1. grain-boundary V in fcc Rh, S11 (113)[1-10] symmetric tilt boundary, one solute atom per 0.84 nm²: r2SCAN meta-GGA (remark: not checked against measurements) E_seg^FS (substitutional site in bulk Rh → most stable site on either fracture surface, negative = bound) -0.12 eV
2. reaction [Sn(NH2OH)(H2O)4]²⁺ + NH2OH ⇌ [Sn(NH2OH)2(H2O)2]²⁺ + 2 H2O in aqueous solution, ligand, in any protonation state: hydroxylamine: ωB97M-V/C-PCM//B3LYP-D4 with no outer waters (remark: the same calculation in ωB97M-V/SMD missed its lab check) log K for binding at 25 °C 3.0
3. the aqueous cleavage of the Si-O bond of Si(OH)2F-OSi(OH)3 (a cluster model of SiO2) by F⁻, 2 further explicit waters, etchant at 1 mol/L, associative path: DLPNO-CCSD(T)/CBS//B3LYP-D4 plus ωB97M-V/SMD solvation (remark: this method missed its lab check) relative Gibbs energy of the pre-reactive complex (25 °C, separated reactants as zero) -17.9 kJ mol⁻¹, ΔG of TS1 for Si-F bond formation at 25 °C with respect to the separate reactants -1.4 kJ mol⁻¹, Gibbs energy of the addition intermediate at 25 °C measured from the isolated reactants -25.1 kJ mol⁻¹, free energy of the second transition state (Si–O bond breaking) relative to the isolated reactants at 25 °C 36.4 kJ mol⁻¹, G_rel of the product complex (25 °C, reference: infinitely separated reactants) -18.5 kJ mol⁻¹
4. a-In–Ga–Zn–O with cation ratio In:Ga:Zn = 1:4:1, Ga atom (bonded to 4 O; 3.56 Å from the defect) at an O vacancy holding one H (charge -1; as H on metal; the missing O was bonded to 3 Ga; nearest metals Ga at 1.7 Å, Ga at 1.7 Å, Ga at 1.7 Å, Ga at 3.5 Å and Ga at 3.7 Å): r2SCAN meta-GGA (remark: not checked against measurements; a learned potential made the glass; metals trap two of the electrons, and in HSE06 such forms are almost never as stable as charge +1; without the cell's charged background, about 0.2 eV higher per unit of positive charge; with the core hole its sign may differ) initial-state Ga 1s core-level binding energy shift relative to the Ga average in the defect-free film -0.57 eV, initial-state Ga 1s core-level binding energy shift relative to the same atom in the defect-free structure -0.04 eV
5. amorphous gallium-zinc oxide (1:5 Ga:Zn), O atom (bonded to 2 Ga and 1 Zn; 3.52 Å from the defect) at interstitial H (charge -1; as a hydroxyl; nearest metals Zn at 2.5 Å, Zn at 2.5 Å, Zn at 2.8 Å, Zn at 2.9 Å and Ga at 3.0 Å): r2SCAN meta-GGA (remark: not checked against measurements; a learned potential made the glass; metals trap two of the electrons, and in HSE06 such forms are almost never as stable as charge +1; includes a lasting rearrangement of the glass; without the cell's charged background, about 0.2 eV higher per unit of positive charge; with the core hole its sign may differ) initial-state O 1s core-level binding energy shift relative to the O average in the defect-free film -0.12 eV, initial-state O 1s core-level binding energy shift relative to the same atom in the defect-free structure 0.06 eV
6. clean Ge(001)-2×1, reaction SiCl4(g) → SiCl3* + Cl* (dissociative adsorption; the two halves go to neighbouring atoms of two dimers in one row) at whichever two nearby dimer atoms give the lowest path (bare Ge and bare Ge), 2.56 nm² cell: HSE06-D3(BJ)//r2SCAN+rVV10 (remark: r2SCAN+rVV10 missed its lab check on barriers; a lower path may exist) energy barrier measured from the adsorbed state 0.41 eV, ETS relative to separated reactants -0.21 eV, reverse barrier height Eb,rev 1.54 eV, effective energy barrier (largest climb from any state to any later state on the path) 0.41 eV
7. nitrided SiO2/4H-SiC(11-20), Si atom (bonded to 1 H at 1.80 Å and 4 C at 1.89 to 1.93 Å; bonded to the added H; 5.3 Å into the 4H-SiC from the interface) at interstitial H (charge -1; 6.8 Å into the 4H-SiC from the interface) in a stack: HSE06 ΔSCF (remark: atoms' shifts narrowly missed their lab check; one small model of the interface; the frozen core made Si's shifts 12% too large in test molecules) defect-induced shift in the Si 2p binding energy of the same atom -0.56 eV
8. inward hopping of B atoms at the RuAl(110) surface with Al/Ru termination, 1.3 B atoms/nm², from its most stable site up to 2.15 Å deep to that 2.15 to 4.3 Å deep: RPBE + harmonic transition-state theory on rescaled rev-vdW-DF2 geometries and vibrations (remark: not checked against measurements) common logarithm of the first-order rate constant (s⁻¹) at 200 °C -1.2, common logarithm of the first-order rate constant (s⁻¹) at 300 °C 1.3, common logarithm of the first-order rate constant (s⁻¹) at 400 °C 3.1
9. amorphous In-Ga-Zn oxide (In:Ga:Zn = 4:1:1), H atom (neighbours In at 1.78 Å (which has 5 O); nearest O at 2.56 and 2.62 Å; H at 1.62 Å) at two interstitial H from a split H2 (charge 0; as one H on metal and a hydroxyl; the metals nearest to either H are In at 1.8 Å, In at 2.6 Å, In at 2.6 Å, In at 2.6 Å and In at 2.7 Å): LAK on r2SCAN geometries (remark: such values missed their lab check, which had only other elements; a learned potential made the glass) C_Q (e²qQ/h) of ²H 0.051 MHz, quadrupolar asymmetry parameter ηQ 0.19
10. amorphous Ga2O3, Ga atom (bonded to 6 O; to 5 O without the defect; 3.78 Å from the defect) at an O vacancy (charge +2; the missing O was bonded to 3 Ga; nearest metals Ga at 1.9 Å, Ga at 2.4 Å, Ga at 2.7 Å, Ga at 3.0 Å and Ga at 3.2 Å): r2SCAN meta-GGA (remark: not checked against measurements; a learned potential made the glass; without the cell's charged background, about 0.2 eV higher per unit of positive charge; with the core hole its sign may differ) initial-state Ga 1s core-level binding energy shift relative to the Ga average in the defect-free film 0.38 eV, initial-state Ga 1s core-level binding energy shift relative to the same atom in the defect-free structure 0.02 eV
11. hydroxyl-covered (0001) face of alpha-Al2O3 bearing 15.3 bridged OH groups per square nanometre, O atom (in C4H10AlO3; bonded to O and C; accepting an H bond from O) of the adsorbed product of the step O-AlEt2* + O3 → O-AlEt(CH2CH2-OOOH)* (earlier: AlEt3 monomer binds at O-H and loses Et as C2H6), coverage 0.73 per nm²: HSE06 ΔSCF on r2SCAN+rVV10 geometries (remark: its lab check passed, but had no case like this; the product may have lower forms; less sure, as electrons probably drifted into a level that the hole pulls down) binding energy Eb of the oxygen 1s level with respect to the vacuum level of the surface without adsorbates (calibrated to one measured line) 538.09 eV, XPS chemical shift of O 1s from the substrate component 3.94 eV
12. MoO2I2 + BCl3 → MoO2ClI + BCl2I (gas-phase ligand exchange): ωB97X-D3(BJ) TS entropy at 298 K and 1 bar relative to separated reactants (singlet pathway, step 2 of 2) -167.2 J/(mol K), ZPE correction to the TS enthalpy relative to the isolated reactants (singlet surface, step 2 of 2) -0.1 kJ mol⁻¹
13. titanium diboride (TiB2) in P6/mmm, F at a vacancy trap on the Ti sublattice, F next to 1 B: r2SCAN meta-GGA partial charge on fluorine from Bader analysis -0.84 e, volume of the F atom's Bader basin 8.5 Å3
14. bare AlN(10-10), ordered monolayer of the phosphonic acid C12H24F3O3P (R-PO(OH)2 → RPO3H* + H*, R = 12,12,12-trifluorododecyl, H* on a surface anion), 2.59 molecules per nm², 2 per cell: rev-vdW-DF2 (remark: this kind of calculation missed its lab check; protons moved, so the layer isn't quite the equation's product) adlayer thickness from the outermost atom of the uncoated surface to that of the adsorbates, disregarding hydrogen 11.3 Å
15. reaction Ni(Me-amd)2* → Ni(Me-amd)* + Me-amd* on Al/Ni-terminated NiAl(110) precovered with 4.9 CN per nm², 1.64 nm² cell, Me-amd: N,N'-dimethylacetamidinate: RPBE//rev-vdW-DF2 (remark: this method puts whole depositions too far uphill) reaction energy with each species adsorbed separately -0.98 eV
16. wurtzite ZnO in P63mc, Ga on Zn's site next to N on O's site, charge +1, spin 1/2, about Cs symmetry, nucleus: O with 4 Zn at 1.93 to 2.00 Å, 3.31 Å from the atom with the most spin, mean of 2 alike: r2SCAN on HSE06 geometries (remark: in a test radical the isotropic part was over 25% off the all-electron value) Fermi contact hyperfine coupling a_iso of ¹⁷O -1.89 MHz, A_dip(¹⁷O) (A∥ = A_iso + 2A_dip) -4.38 MHz
17. β-silicon nitride, Cd_Si center, charge 0, spin 1, about Cs symmetry, nucleus: N with 3 Si at 1.72 to 1.73 Å, 4.8 Å from the atom with the most spin, mean of 2 alike: PBEsol on HSE06 geometries ¹⁴N Fermi contact hyperfine constant 0.90 MHz, nitrogen-14 anisotropic hyperfine parameter (A∥ − a)/2 1.49 MHz, ¹⁴N nuclear quadrupole coupling constant -1.83 MHz, atomic spin population (Voronoi partitioning) 0.057 electrons
18. freestanding (111)-oriented HfO2 thin film 6 cation layers thick, cut from the ferroelectric orthorhombic Pca2_1 phase, polar axis c, with 1 × (OH⁻ added on the positive face and H⁺ added on the negative face), doped with 2 Gd for Hf and 1 O vacancy per 45 Å² cell, dopants in the outermost cation layer at the polarization's negative face: r2SCAN+rVV10 (remark: not checked against measurements; includes a lasting rearrangement of the host) E_sol vs. Gd2O3 (bixbyite, consumed) and HfO2 (monoclinic, released) -0.564 eV per Gd
19. amorphous indium-gallium oxide (1:1 In:Ga), Ga atom (bonded to 4 O; to 5 O without the defect; 2.83 Å from the defect) at an O vacancy holding one H (charge +1; as H on metal; the missing O was bonded to 1 In and 2 Ga; nearest metals Ga at 1.6 Å, In at 2.2 Å, Ga at 2.8 Å, In at 3.4 Å and Ga at 3.6 Å): LAK on r2SCAN geometries (remark: such values missed their lab check; a learned potential made the glass; includes a lasting rearrangement of the glass) ⁷¹Ga QCC (C_Q) 11.1 MHz
20. reaction 92/5 Ti5Si3(s) + Ti(N(CH3)2)4(g) → 69/5 Ti5Si4(s) + 12 TiH2(s) + 8 TiC(s) + 4 TiN(s): RPBE//rev-vdW-DF2 (remark: this method missed its lab check, putting depositions too far uphill) reaction energy (electronic) -17.96 eV, reaction free energy at 200 °C with each gas at 1 bar -16.63 eV, reaction free energy at 300 °C with each gas at 1 bar -15.96 eV, reaction free energy at 400 °C with each gas at 1 bar -15.27 eV
21. a 2-atom Nb cluster on Ru(0001), with a full layer of H in fcc hollows, lowest form found, unreacted with the surface: DFT (PBEsol) (remark: the same calculation in r2SCAN+rVV10 missed its lab check; rests on an intact structure that is metastable against reacting with the surface; the program warned about an electronic state) E_bind per atom, free-atom reference (positive = stable) 5.89 eV
22. stepped V(110) surface with a single Al adatom at a close-packed step: DFT (PBEsol) nearest-neighbor V distance at the step foot 2.58 Å, Bader charge at the foot of the step -0.05 e, magnitude of the Hirshfeld spin moment at the step's foot 0.00 μB
23. platinum cobaltate (CoPtO2) in R-3m: PBEsol + Boltzmann transport (remark: the same calculation in r2SCAN missed its lab check; may not be converged) λa at 295 K, electron mean free path from (ρλ)_a/ρph,a 53.8 nm, electron mean free path in the c direction at 295 K, as the ρλ product over the electron-phonon resistivity 28.8 nm, current-weighted electron MFP along a at 295 K 56.6 nm, c-axis electron mean free path at 295 K (current-weighted average) 43.5 nm
24. amorphous indium-gallium oxide (1:2 In:Ga), O atom (neighbours Ga at 2.04 Å (which has 5 O), In at 2.14 Å (5 O), In at 2.26 Å (6 O), In at 2.26 Å (5 O); 2.24 Å from the defect) at an O vacancy (charge +2; the missing O was bonded to 3 In and 1 Ga; nearest metals In at 2.3 Å, In at 2.3 Å, Ga at 2.5 Å, In at 2.9 Å and Ga at 3.6 Å): LAK with a full core hole on r2SCAN geometries (remark: such values missed their lab check; a learned potential made the glass; includes a lasting rearrangement of the glass) O K-edge XAS onset shift vs. the same atom in the defect-free structure -0.07 eV, O K-edge XAS centroid shift vs. the same atom in the defect-free structure -0.64 eV